CaBa3SbTe2Cl (Immm) was studied in r²SCAN+D4 (remark: doubtful: it includes the strain energy of another functional's geometry), where its ΔEf equals -1.9 eV atom⁻¹.
Within LDA, CrV4 (R-3m) (pressurized to 12 GPa) is found to have a N(E) within ~0.2 eV of EF of 1.313 states/eV per atom.
Within PET-MAD-S 1.6 (machine-learned potential), Mo2VN3 (R32) is found to have a ΔEf of -0.8 eV atom⁻¹.
Cu2HfCa (P4/mmm) was studied in r2SCAN, where its theoretical VBM–CBM gap equals 0.0 eV.
Ni5Zr (Cmmm) (+0.8% uniaxial strain parallel to [010]) was studied in HSE06, where its theoretical VBM–CBM gap equals 0.0 eV. In experiments on unstrained Ni5Zr (AuBe5 type, F-43m), the band gap is 0 eV (a metal, no gap).
ScZrY2P2 (Immm) ((001) in-plane biaxial strain of +0.8%) was studied in PET-OMAD-S (machine-learned potential), where its min. optical phonon freq. at Γ (imag. as negative) equals 131.4 1/cm.
AgPdN2 (R-3m) was studied in MACE-MPA-0 (machine-learned potential), where its compression modulus equals 135 GPa.
Within PET-OMat-S (machine-learned potential), InAgAs2 (P2/m) is found to have a compression modulus of 38 GPa.
Within HSE06, Si4C3Ge (Pmm2) ((001) in-plane biaxial strain of +2%) is found to have a theoretical VBM–CBM gap of 0.0 eV.
Within r²SCAN0, ZnHgSe2 (P3m1) is found to have a theoretical VBM–CBM gap of 1.4 eV.
NaSbS2 (Pm) was studied in WC, where its ΔEf equals -0.7 eV atom⁻¹.
Within r²SCAN+D3(BJ), BiAsSe (C2/m) (pressurized to 1 GPa) is found to have a maximum first-shell bond length around arsenic of 2.452 Å and a volume change of -2.397 %.
SnZr3H (Pm-3m) was studied in PBEsol (remark: without LO-TO splitting), where its top zone-centre optical mode equals 951 1/cm.
PbCd2S2Se (Cmc21) was studied in HSE06, where its mass per unit volume equals 5.420 g/cm^3, its average nearest-neighbor distance equals 2.618 Å, its lattice parameter along the a axis equals 13.45 Å, its lattice constant b equals 7.810 Å, its cell length c equals 6.712 Å and its average distance from the Cd site to its 6 nearest neighbors equals 3.096 Å.
FeNi2Te4 (C2/m) (+3% biaxial strain in the (001) plane) was studied in PBEsol+DMFT, where its max. long-lived d moment (PM state) equals 1.050 μ_B, its largest unscreened (instantaneous) d-shell local moment equals 1.961 μ_B and its quasiparticle mass enhancement equals 1.754.
TiNiGa (P-62m) (-0.5% biaxial strain in the (10-10) plane) was studied in LDA, where its N(E) within ~0.2 eV of EF equals 0.670 states/eV per atom.
Fe3CoNi2 (P4/mmm) was studied in r2SCAN, where its second-order elastic constant C13 equals 174.6 GPa, its second-order elastic constant C33 equals 266.9 GPa, its second-order elastic constant C44 equals 14.13 GPa, its largest atomic spin magnetic moment equals 2.946 μ_B, its Poisson's ratio (Voigt–Reuss–Hill average) equals 0.445 and its polycrystalline P-wave velocity equals 5.197 km s⁻¹.
rock-salt TiN (under biaxial strain of +1.5% in the (001) plane, other dimensions fixed) was studied in GFN1-xTB (tight binding), where its energy relative to the unstrained structure equals 7.674 meV/atom and its average in-plane stress (σxx + σyy)/2 (tensile > 0) equals 7.445 GPa.
Within r²SCAN+rVV10+SOC, Ga6N2P3As (P3m1) ((0001) in-plane biaxial strain of +1%) is found to have an average volume per atom of 18 Å³ per atom.
Within LDA, Cs2POF5 (I4mm) is found to have a CBM effective mass of 0.64 m₀.
TiSc (P-6m2) (SL with (m, n) = (3, 3)) was studied in HSE06, where its theoretical VBM–CBM gap equals 0.0 eV.
Zn4LuCa (F-43m) was studied in N12, where its ΔEf equals -0.2 eV atom⁻¹.
Hg4SSeTe2 (P-42m) was studied in Stillinger-Weber (force field), where its G_Hill equals 16.55 GPa, its E_Hill equals 44.64 GPa, its second-order elastic constant C11 equals 65.03 GPa, its second-order elastic constant C12 equals 39.29 GPa, its second-order elastic constant C13 equals 41.47 GPa and its second-order elastic constant C33 equals 66.59 GPa.
Within r2SCAN, Rh4PtIr3 (R-3m) is found to have an average volume per atom of 14 Å³ per atom.